Compound; Symmetry; System; Theory; Shortest He-Ni interatomic distance [Å]; He offset from the closest perfect-lattice Ni position (a vacancy) [Å]
dinickel silicide (Ni2Si); Pnma; He(i), minimum-energy He site, 2 Ni in the coordination shell, with Ni dislodged from host lattice sites; DFT-r2SCAN; 1.59; 0.73